Calculated properties

DFT (LDA) gives a sheet of 3R-MoSSe [R3m] (2 layers) (remark: doubtful) an electron affinity of 4.96 eV.

PBE+D3 gives a wurtzite cadmium telluride(10-10) slab [P63mc, hexagonal] (film 8.1 angstroms in thickness) an electron affinity of 3.90 eV. As measured, CdTe (F-43m) has an electron affinity of 4.4 eV (approximate value).

DFT-PBEsol gives an orthorhombic lanthanum scandate(001) slab (film 11.3 angstroms in thickness) an electron affinity of 1.94 eV.

DFT (LDA) predicts that the (111) surface of antifluorite K2PtCl6 [Fm-3m] (17.3 Å film) has an electron affinity of 5.08 eV.

HSE06@PBE predicts that a thortveitite-type magnesium pyroarsenate(110) slab (film 15.5 angstroms in thickness) (remark: doubtful: the cells may differ in a second way, such as a distortion that only some of them made, so their differences needn't come from the stated change) has an electron affinity of 4.00 eV.

DFT-r2SCAN gives the (100) surface of Cd5S4Se [Imm2] (4.2 Å film) an electron affinity of 3.68 eV.

DFT-r2SCAN gives the (100) surface of orthorhombic MgGeN2 [Pna21] (13.7 Å film) an electron affinity of 3.21 eV.

DFT-PBEsol predicts that a Sb2Sc2SeTe5(010) slab [Cm, monoclinic] (film 8.0 angstroms in thickness) has an electron affinity of 4.54 eV.